Ni (space group Fd-3m, No. 227) by PBE (remark: doubtful) -> magnetic moment 0.52 μ_B/atom; vs expt.: Ni (fcc, Fm-3m): saturation moment per atom 0.604 μB (0 K)
Li2NiW2O8 (space group P-1, No. 2), -1.5% biaxial strain in the (010) plane, other dimensions held by LDA+U -> magnetic moment 0.15 μ_B/atom
FeGaO2Br2, sheet, on the lattice of FeGaO2Cl2 by PBEsol -> magnetic moment 0.00 μ_B/atom
Mn5FeSn2 (space group Amm2), at 10 GPa by PBE -> magnetic moment 1.19 μ_B/atom